Calculated properties

formula & symmetry & system & functional & remark & effective mass of electrons [m_0] & expt. \\
\hline
monoclinic C9H14Br6N2O4 & P21, no. 4 & on the lattice of C9H14Cl6N2O4 & rVV10 & - & 1.44 & - \\
orthorhombic Li6TaBiO8 & Fmm2, no. 42 & -3% uniaxial strain along [010] & r2SCAN+SOC & - & 1.13 & - \\
monoclinic C22H18N4O6S2 & P21/c, no. 14 & +1.5% uniaxial strain along [100], other dimensions held & r2SCAN+D3(BJ)-ATM & doubtful & 5.02 & - \\
Ruddlesden–Popper Sr3Ti2O7 & I4/mmm, no. 139 & -3% biaxial strain in the (110) plane & r²SCAN & - & 0.62 & - \\
C11H15CuCl2N2O2 & P1 & at 4 GPa & r2SCAN+D3(BJ) & doubtful & 3.52 & - \\
NiAs-type MgTe & P63/mmc & +1% uniaxial strain along [1-100] & HSE06 & - & 0.27 & - \\
rhombohedral Li2CaMgI6 & R3, no. 146 & - & PBEsol & - & 1.16 & - \\
BiPTe2S4 & P1 & - & PBEsol & - & 1.31 & - \\
Xe & Fm-3m & - & rVV10 & - & 0.35 & - \\
fcc Ar & Fm-3m & at 3 GPa & HSE06+D3 & - & 0.50 & Ar (solid, Fm-3m) at ambient pressure: electron mass 0.45 m_e (from Wannier series of methyl iodide impurity, impurity absorption spectra) \\
orthorhombic Ga2SeTe2 & Imm2, no. 44 & +2.25% uniaxial strain along [100] & HSE06 & - & 0.16 & - \\
C7H4BrNS & P21 & at 1.5 GPa & optB88-vdW & - & 2.02 & - \\